When a substitutional Re impurity at the Ga site in β-Ga2O3 (space group C2/m, monoclinic) (q = +2, S = 1, 6-coordinate Ga site, mean Ga–O distance 2.00 Å, near-C1 symmetry) is calculated with HSE06, the net unpaired spin on all gallium atoms combined is 0.06 electrons, the net unpaired spin on all oxygen atoms combined is 0.43 electrons and the net unpaired spin on all rhenium atoms combined is 1.51 electrons.

We ran DD-PBE0 on HSE06 geometries on the Ir interstitial in GaN (spin-1/2 center with charge 0, near-Cs symmetry) and found that its net unpaired spin on all gallium atoms combined is 0.03 electrons, its net unpaired spin on all iridium atoms combined is 0.50 electrons and its net unpaired spin on all nitrogen atoms combined is 0.47 electrons.

When Zn on Ga's site next to interstitial H in zinc-blende GaP (space group F-43m) (charge -1, spin 1/2, about Cs symmetry) is calculated with r2SCAN on HSE06 geometries (remark: this charge is never the stable one), the net unpaired spin on all gallium atoms combined is 0.41 electrons, the net unpaired spin on all hydrogen atoms combined is 0.20 electrons, the net unpaired spin on all phosphorus atoms combined is 0.35 electrons and the net unpaired spin on all zinc atoms combined is 0.03 electrons.